Formula & Space group & Method & Result & experiment \\
\hline
C15H14O2 & P-1 & r2SCAN+rVV10 shifted to the HSE06 gap & static refractive index n(0) 1.83; optical permittivity ε_opt 3.34; refractive index at 589 nm 1.90; optical birefringence (λ → ∞) 0.387; birefringence value (Δn) at λ = 589 nm 0.485; ν_d 13 & - \\
MnFeSe2 & P-4m2 & r2SCAN+rVV10 shifted to the HSE06 gap & static refractive index n(0) 2.68; optical permittivity ε_opt 7.19; refractive index at 589 nm 3.06; optical birefringence (λ → ∞) 0.480; birefringence value (Δn) at λ = 589 nm 0.684; direct absorption onset at α = 1 μm⁻¹ 1.98 eV & - \\
CeNd2Rb2Se6 & C2/m, no. 12 & r2SCAN+rVV10 shifted to the HSE06 gap & static refractive index n(0) 2.29; optical permittivity ε_opt 5.26; refractive index at 589 nm 2.60; optical birefringence (λ → ∞) 0.242; birefringence value (Δn) at λ = 589 nm 0.474; direct absorption onset at α = 1 μm⁻¹ 2.29 eV & - \\
C10H8N2Se & P-1, no. 2 & r2SCAN+rVV10 shifted to the HSE06 gap & static refractive index n(0) 1.89; optical permittivity ε_opt 3.59; refractive index at 589 nm 1.96; optical birefringence (λ → ∞) 0.383; birefringence value (Δn) at λ = 589 nm 0.439; ν_d 18 & - \\
CrFO & P21/c, no. 14 & r2SCAN+U shifted to the HSE06 gap & static refractive index n(0) 1.95; optical permittivity ε_opt 3.81; refractive index at 589 nm 2.00; optical birefringence (λ → ∞) 0.039; birefringence value (Δn) at λ = 589 nm 0.039; ν_d 28 & - \\
C12H6N4 & C2/c, no. 15 & r2SCAN+rVV10 shifted to the HSE06 gap & static refractive index n(0) 1.76; optical permittivity ε_opt 3.09; refractive index at 589 nm 1.79; optical birefringence (λ → ∞) 0.301; birefringence value (Δn) at λ = 589 nm 0.327; ν_d 31 & - \\
Sr4MgFe2O6S2 & P-4m2 & r2SCAN shifted to the HSE06 gap & static refractive index n(0) 2.04; optical permittivity ε_opt 4.15; refractive index at 589 nm 2.11; optical birefringence (λ → ∞) 0.085; birefringence value (Δn) at λ = 589 nm 0.116; ν_d 19 & - \\
AgLaSeSrTe2 & Cmcm, no. 63 & r2SCAN+rVV10 shifted to the HSE06 gap & static refractive index n(0) 2.77; optical permittivity ε_opt 7.70; refractive index at 589 nm 3.22; optical birefringence (λ → ∞) 0.085; birefringence value (Δn) at λ = 589 nm 0.276; direct absorption onset at α = 1 μm⁻¹ 2.13 eV & - \\
beta-SeO2 & Pmc21 & r2SCAN+rVV10 shifted to the HSE06 gap & static refractive index n(0) 2.01; optical permittivity ε_opt 4.04; refractive index at 589 nm 2.06; optical birefringence (λ → ∞) 0.176; birefringence value (Δn) at λ = 589 nm 0.196; ν_d 30 & SeO2 (P42/mbc): refractive index = 1.76 (at 589 nm), size of the birefringence = 0.03 (at 589 nm) \\
rubidium tetrafluoroberyllate & Pnma, no. 62 & r2SCAN shifted to the HSE06 gap & static refractive index n(0) 1.42; optical permittivity ε_opt 2.00; refractive index at 589 nm 1.42; optical birefringence (λ → ∞) 0.002; birefringence value (Δn) at λ = 589 nm 0.002; ν_d 120 & refractive index = 1.383 \\
GaSnO(BO3) & Pnma & r2SCAN shifted to the HSE06 gap & static refractive index n(0) 2.00; optical permittivity ε_opt 4.01; refractive index at 589 nm 2.07; optical birefringence (λ → ∞) 0.134; birefringence value (Δn) at λ = 589 nm 0.168; ν_d 21 & - \\
Cu2HgO4 & I41/amd, no. 141 & r2SCAN shifted to the HSE06 gap & static refractive index n(0) 2.55; optical permittivity ε_opt 6.49; refractive index at 589 nm 2.87; optical birefringence (λ → ∞) 0.607; birefringence value (Δn) at λ = 589 nm 0.746; direct absorption onset at α = 1 μm⁻¹ 2.57 eV & - \\
dichromium pentoxide & Pmmn, no. 59 & r2SCAN+U+rVV10 shifted to the HSE06 gap & static refractive index n(0) 2.27; optical permittivity ε_opt 5.13; refractive index at 589 nm 2.40; optical birefringence (λ → ∞) 0.117; birefringence value (Δn) at λ = 589 nm 0.093; ν_d 11 & - \\
C8H7N3O3S & P-1, no. 2 & r2SCAN+rVV10 shifted to the HSE06 gap & static refractive index n(0) 1.86; optical permittivity ε_opt 3.45; refractive index at 589 nm 1.94; optical birefringence (λ → ∞) 0.519; birefringence value (Δn) at λ = 589 nm 0.622; ν_d 12 & - \\
ErO2SeTm & P21/m, no. 11 & r2SCAN shifted to the HSE06 gap & static refractive index n(0) 2.21; optical permittivity ε_opt 4.90; refractive index at 589 nm 2.29; optical birefringence (λ → ∞) 0.134; birefringence value (Δn) at λ = 589 nm 0.164; ν_d 21 & - \\
Ba2CsO6Pu & P21/c, no. 14 & r2SCAN shifted to the HSE06 gap & static refractive index n(0) 2.01; optical permittivity ε_opt 4.04; refractive index at 589 nm 2.09; optical birefringence (λ → ∞) 0.032; birefringence value (Δn) at λ = 589 nm 0.031; ν_d 16 & - \\
Li4CoO4 & P-1 & r2SCAN+U shifted to the HSE06 gap & static refractive index n(0) 1.96; optical permittivity ε_opt 3.85; refractive index at 589 nm 2.08; optical birefringence (λ → ∞) 0.094; birefringence value (Δn) at λ = 589 nm 0.106; ν_d 8.9 & - \\
BaCaNiF7 & P21/c & r2SCAN+U shifted to the HSE06 gap & static refractive index n(0) 1.58; optical permittivity ε_opt 2.50; refractive index at 589 nm 1.61; optical birefringence (λ → ∞) 0.105; birefringence value (Δn) at λ = 589 nm 0.121; ν_d 31 & - \\
As2Sn2Te5 & P-3m1, no. 164 & r2SCAN+rVV10 shifted to the HSE06 gap & static refractive index n(0) 8.66; optical permittivity ε_opt 75.1; refractive index at 589 nm 4.31; optical birefringence (λ → ∞) 1.069; birefringence value (Δn) at λ = 589 nm 0.297; direct absorption onset at α = 1 μm⁻¹ 0.30 eV & - \\
C12H28Br12Cu6N4Pb & R-3, no. 148 & r2SCAN shifted to the HSE06 gap with spin–orbit coupling & static refractive index n(0) 1.90; optical permittivity ε_opt 3.61; refractive index at 589 nm 1.96; optical birefringence (λ → ∞) 0.030; birefringence value (Δn) at λ = 589 nm 0.032; ν_d 18 & - \\
Br6NpPb & C2/m, no. 12 & r2SCAN+rVV10 shifted to the HSE06 gap & static refractive index n(0) 2.04; optical permittivity ε_opt 4.16; refractive index at 589 nm 2.13; optical birefringence (λ → ∞) 0.105; birefringence value (Δn) at λ = 589 nm 0.147; direct absorption onset at α = 1 μm⁻¹ 2.58 eV & - \\
LaCmV2O8 & I-4m2, no. 119 & r2SCAN shifted to the HSE06 gap & static refractive index n(0) 2.02; optical permittivity ε_opt 4.09; refractive index at 589 nm 2.07; optical birefringence (λ → ∞) 0.150; birefringence value (Δn) at λ = 589 nm 0.161; ν_d 30 & - \\
LuTeAt & Pmmn & r2SCAN+rVV10 shifted to the HSE06 gap & static refractive index n(0) 2.57; optical permittivity ε_opt 6.63; refractive index at 589 nm 2.85; optical birefringence (λ → ∞) 0.175; birefringence value (Δn) at λ = 589 nm 0.324; direct absorption onset at α = 1 μm⁻¹ 2.84 eV & - \\
C10H32CoN6O16S2 & P-1, no. 2 & r2SCAN+U+rVV10 shifted to the HSE06 gap & static refractive index n(0) 1.62; optical permittivity ε_opt 2.63; refractive index at 589 nm 1.65; optical birefringence (λ → ∞) 0.205; birefringence value (Δn) at λ = 589 nm 0.224; ν_d 33 & - \\